Simulation summary

r²SCAN gives Hf5Sn3 in P63/mcm a modulus of rigidity of 54 GPa and a Young's modulus (Y) of 141 GPa.